Simulation summary

Crystal	Case	Theory	Remark	Result
bare Mo(110)	surface Mo atom (bonded to 10 Mo, and to Cl of the adsorbate; level with the adsorbate-free surface's top heavy atom) beside intact adsorbed HfCl4, coverage 0.89 per nm²	PBEsol ΔSCF on r2SCAN+rVV10 geometries	its lab check passed, but had no case like this	Mo 3d5/2 BE (vs. E_F, one-point calibration to experiment) 227.73 eV; binding energy offset of the molybdenum 3d5/2 photoemission peak from the substrate's own peak -0.16 eV
bare rutile SnO2(110)	Mo atom (in ClMoO2; bonded to 2 O and Cl, and to 3 O of the surface) of the adsorbed product of the step MoO2Cl2 → MoO2Cl* + Cl*, coverage 0.78 per nm²	HSE06 ΔSCF on r2SCAN+rVV10 geometries	its lab check passed, but had no case like this; its calibration, in a metal, may not carry over; the product may have lower forms; less sure, as electrons probably drifted into a level that the hole pulls down; functionals disagree widely; less sure for a transition metal in a compound	Mo 3d5/2 XPS peak position on a binding-energy scale zeroed at the adsorbate-free surface's vacuum level and calibrated with one measured line 239.90 eV
a-Al₂O₃ between two Mo(110) contacts (6.2 extra O/nm²)	Mo atom (bonded to 2 O at 2.19 to 2.20 Å and 7 Mo at 2.54 to 3.10 Å; in the electrode's outer plane) in a stack	PBEsol ΔSCF on r2SCAN geometries	atoms' shifts narrowly missed their lab check; one small model of the interface; the stack has a lower, rebuilt form	Mo 3d5/2 BE (vs. E_F, calibrated to one measured line) 228.14 eV; XPS binding-energy shift of Mo 3d referenced to the average line in the electrode's interior 0.01 eV; initial-state ΔBE(Mo 3d) vs. mean line in the electrode interior 0.13 eV; final-state component of the Mo 3d CLS (vs. mean line in the electrode interior) -0.12 eV
bare RuAl(110) surface	Mo atom (bonded to 6 F, and to Ru of the surface) of intact adsorbed MoF6, coverage 1.00 per nm²	RPBE ΔSCF on r2SCAN+rVV10 geometries	its lab check passed, but had no case like this; partly dissociated, with a bond stretched by over 18%; its calibration, in a metal, may not carry over; at best metastable, as a reacted form is lower; less sure for a transition metal in a compound	Mo 3d5/2 BE (vs. E_F, one-point calibration to experiment) 230.07 eV
bare AlN(101̄0) surface	Mo atom (in ClMoO2; bonded to 2 O and Cl, and to N of the surface) of the adsorbed product of the step MoO2Cl2 → MoO2Cl* + Cl*, coverage 1.08 per nm²	HSE06 ΔSCF on r2SCAN+rVV10 geometries	its lab check passed, but had no case like this; its calibration, in a metal, may not carry over; the product may have lower forms; less sure, as electrons probably drifted into a level that the hole pulls down; functionals disagree widely; less sure for a transition metal in a compound	Mo 3d5/2 XPS peak position on a binding-energy scale zeroed at the adsorbate-free surface's vacuum level and calibrated with one measured line 237.26 eV
amorphous SiO₂ surface with OH at an areal density of 4.1 nm⁻²	Mo atom (in a molecule with no bond to the surface; bonded to 6 C) of intact adsorbed Mo(CO)6, coverage 0.69 per nm²	PBEsol ΔSCF on r2SCAN+rVV10 geometries	its lab check passed, but had no case like this; one small patch, and a learned potential made the glass; the surface is metastable, as it has a lower form; its calibration, in a metal, may not carry over; less sure for a transition metal in a compound	Mo 3d5/2 XPS peak position on a binding-energy scale zeroed at the adsorbate-free surface's vacuum level and calibrated with one measured line 234.23 eV
bare h-La₂O₃(0001)	Mo atom (in ClMoO2; bonded to 2 O and Cl, and to 2 O of the surface) of the adsorbed product of the step MoO2Cl2 → MoO2Cl* + Cl*, coverage 0.83 per nm²	r2SCAN ΔSCF on r2SCAN+rVV10 geometries	its lab check passed, but had no case like this; its calibration, in a metal, may not carry over; the product may have lower forms; a little less sure, as it converged slowly; functionals disagree widely; less sure for a transition metal in a compound	Mo 3d5/2 XPS peak position on a binding-energy scale zeroed at the adsorbate-free surface's vacuum level and calibrated with one measured line 236.16 eV